{"formula": "gas-phase dissociative ionization e⁻ + Rh(EtCp) → Rh⁺ + EtCp + 2 e⁻", "xc": "CCSD(T)//ωB97X-D3(BJ)", "remark": "not checked against measurements; a large triples correction; an atom's spin-orbit lowering may be too small", "thermodynamic threshold (T = 0 K) [eV]": 10.72}
{"formula": "Mo(PF3)6 adsorbed on NH-precovered Mo(110) with 6.8 NH per nm²", "case": "cell cross-section 1.75 nm^2", "xc": "r2SCAN+rVV10//rev-vdW-DF2", "remark": "the same calculation in rev-vdW-DF2 missed its lab check on clean surfaces", "binding energy to the surface (negative if bound) [eV]": -0.72, "coverage-induced change in adsorption energy from the clean surface (positive if weaker) [eV]": -0.06}
{"formula": "m-ZrO2", "case": "Ta-Ge pair (Ta_{Zr}–Ge_{Zr}), charge +1, atom: Ge with 6 O at 1.86 to 2.17 Å, part of the defect", "xc": "r2SCAN ΔSCF", "remark": "such values missed their lab check", "Ge 2p core-level binding energy shift relative to substitutional Ge on the Zr site in charge state 0 [eV]": 0.16, "Ge 2p BE shift due to initial-state effects, relative to the Ge-on-Zr defect at q = 0 [eV]": 0.16, "core-hole screening contribution to the Ge 2p binding-energy shift with respect to substitutional Ge_Zr with charge 0 [eV]": 0.00}
{"formula": "lone Sn adatom on an octahedrally coordinated (1T) PtS2 monolayer", "xc": "HSE06+D3(BJ)//r2SCAN+rVV10", "remark": "the same calculation in r2SCAN+rVV10 missed its lab check on metal adatoms; the program warned about an electronic state", "adsorption energy referenced to the isolated gas-phase atom (negative if bound) [eV]": -1.738}
{"formula": "HfSiO4", "sg": "I41/amd", "case": "La on Hf's site next to La on Hf's site, charge 0, spin 1, about C1 symmetry, nucleus: O with 1 Si at 1.65 Å and 1 Hf at 2.09 Å, with the most spin", "xc": "r2SCAN on HSE06 geometries", "remark": "the defect's images may have set the spin's place; in a test radical the isotropic part was over 25% off the all-electron value", "a_iso(¹⁷O) [MHz]": -38.7, "axial component of the ¹⁷O hyperfine tensor, (A∥ − A_iso)/2 [MHz]": -40.9}
{"formula": "β-Si3N4(0001) with 6.0 Si-H and 6.0 NH per nm²", "case": "O atom (bonded to Si of the surface; accepting an H bond from N) of reacted O3 (split into OH (with H from the slab, on Si), O (on Si) and O (on N)), adsorption density 0.67 nm⁻²", "xc": "PBEsol ΔSCF on r2SCAN+rVV10 geometries", "remark": "not checked against measurements; other products may be lower; less sure, as electrons probably drifted into a level that the hole pulls down", "ΔBE O 1s (ref. O bonded to 2 O in gas-phase O3) [eV]": -13.74}
{"formula": "gas-phase protolysis PtH(CH3)(cod) + H2 → PtH2(cod) + CH4", "case": "cod: 1,5-cyclooctadiene", "xc": "transition-state theory with Eckart tunneling on r2SCAN-D4//ωB97X-D3(BJ)", "remark": "the same calculation in ωB97M-V missed its lab check on rates", "log10 of the high-pressure-limit rate constant (cm³ molecule⁻¹ s⁻¹) at 100 °C": -25.7, "log10 of the high-pressure-limit rate constant (cm³ molecule⁻¹ s⁻¹) at 200 °C": -22.9, "log10 of the high-pressure-limit rate constant (cm³ molecule⁻¹ s⁻¹) at 300 °C": -21.1, "log10 of the high-pressure-limit rate constant (cm³ molecule⁻¹ s⁻¹) at 400 °C": -19.8}
{"formula": "La substituting for Si near the interface between Si4O5N2 and Si(001)", "case": "1.5 Å deep in the a-Si4O5N2 layer measured from interface 2, bonded to 1 N and 3 O", "xc": "HSE", "remark": "one site in one model; this method missed its lab check", "Et − Ev (0/-1), Si [eV]": 0.48, "trap depth below the Si conduction band, 0/-1 transition [eV]": 0.65, "(0/-1) charge transition level above the a-Si4O5N2 VBM [eV]": 2.73, "CTL (0/-1) depth below the a-Si4O5N2 CBM [eV]": 3.27}
{"formula": "zinc-blende GaP", "case": "Ga-site Ta (Ta_{Ga}), charge 0, spin 1, about Td symmetry, nucleus: P with 4 Ga at 2.35 to 2.36 Å, 5.96 Å from the atom with the most spin, mean of 12 alike", "xc": "HSE", "net spin within the atom's Voronoi cell [electrons]": 0.005, "site-projected net spin of p character (PAW sphere) [electrons]": 0.002}
{"formula": "the reaction CH3NH* → CH3N* + H* on Al/Cu-terminated η2-CuAl(001) (axes b < c < a)", "xc": "RPBE//rev-vdW-DF2", "activation energy from the adsorbed reactant [eV]": 1.53}
{"formula": "W2C", "sg": "P-31m, trigonal", "case": "F interstitial migration", "xc": "r2SCAN+rVV10 on rescaled r2SCAN geometries", "remark": "not checked against measurements; reaching this path from the most stable site may cost more", "migration energy for three-dimensional diffusion excluding zero-point energy [eV]": 2.46, "migration energy Em for three-dimensional diffusion including r2SCAN ZPE [eV]": 2.49}
{"formula": "a single In adatom on Ru(10-10)", "xc": "transition-state theory on RPBE with PBEsol's prefactor", "remark": "the same calculation in r2SCAN+rVV10 missed its lab check on barriers; the slab's magnetism may be an artefact; only a scale, as the barrier is under 3 kT", "jump rate per path along the easiest diffusion direction at 400 °C [s⁻¹]": 2e+11}
{"formula": "InGaZnO4", "sg": "P2/m", "case": "Hf on In's site next to interstitial O, with its cations ordered, on the In site with 6 O neighbours at a mean 2.19 Å, net spin 1 μB at charge +2 and 0 μB at charge +1", "xc": "r²SCAN", "remark": "one charge would lose its carrier to a band; such barriers missed their lab check, and real ones can be far lower", "classical electron-capture energy barrier from the crossing of the configuration-coordinate curves, initial charge +2 [eV]": 0.15}
{"formula": "O-covered GaAs(110) at a coverage of 13.3 O atoms/nm², starting from the clean surface", "case": "1.35 nm^2 surface supercell", "xc": "r2SCAN+rVV10", "remark": "a rebuilt layer, which a real surface needn't reach", "initial-state mean Bader charge of the surface gallium atoms that go on to bond 1 added O [e]": 0.73, "mean net atomic charge (Bader) after modification, surface Ga with 1 added O neighbors [e]": 1.09, "mean d(Ga–As) of intact back bonds, pre-modification, surface Ga receiving 1 added O [angstrom]": 2.460, "dbb(Ga–As), mean over intact back bonds, after modification, surface Ga bonded to 1 added O [angstrom]": 2.448}
{"formula": "one V atom on free-standing monolayer 1H-MoTe2 with one Mo vacancy", "xc": "r2SCAN+rVV10", "remark": "not checked against measurements; a trap on the path costs more to leave; leaving the opening costs more", "penetration barrier through the sheet from the landing site [eV]": 0.07}
{"formula": "amorphous In-Ga-Zn oxide (In:Ga:Zn = 3:1:1)", "case": "O atom (neighbours In at 2.07 Å (which has 4 O), Zn at 2.08 Å (4 O), In at 2.16 Å (6 O), In at 2.21 Å (6 O)), defect-free, quenched sample 7, 1 eV broadening, energy scale calibrated to ZnO's measured peak", "xc": "LAK with a full core hole on r2SCAN geometries", "remark": "such values missed their lab check; a learned potential made the glass", "oxygen K-edge XAS onset (0.25 Mb cross-section threshold) [eV]": 531.55, "centroid energy of the O K-edge absorption spectrum between 528 and 548 eV [eV]": 538.43, "E_peak (O K-edge XAS, peak 1 of 2) [eV]": 534.1, "energy of the 2nd of 2 peaks in the O K-edge XANES [eV]": 537.6}